First-principles data

## monoclinic ordered Hf0.75Ti0.25S2 [No. 3], Sn_Hf center (site 2 of 3), 1 in 6
r²SCAN results
lattice parameter a: 5.680 angstrom
unit-cell parameter b: 7.169 angstrom
lattice parameter c: 6.289 angstrom
⟨dNN⟩ (dopant site, 6-fold coordination): 2.572 angstrom
per-atom volume change ΔV/V0: 0.102 %

## tetragonal ZnIn2Se4 [No. 111]
r²SCAN results
lattice parameter a: 5.801 angstrom
lattice parameter c: 5.703 angstrom

## trigonal InAlAsSb [No. 156], Sn_In center (next to 1 As and 3 Sb), 1 in 8
r²SCAN results
lattice parameter a: 4.336 angstrom
lattice parameter c: 14.26 angstrom
⟨dNN⟩ (dopant site, 4-fold coordination): 2.774 angstrom
per-atom volume change ΔV/V0: 0.737 %

## monoclinic NaAuPbSe2 [No. 13]
HSE06 results
lattice parameter a: 7.292 angstrom
unit-cell parameter b: 4.960 angstrom
lattice parameter c: 7.911 angstrom
density ρ: 6.923 g/cm³
mean nearest-neighbor separation: 2.640 angstrom
angle β between the conventional lattice vectors a and c: 101.2 degrees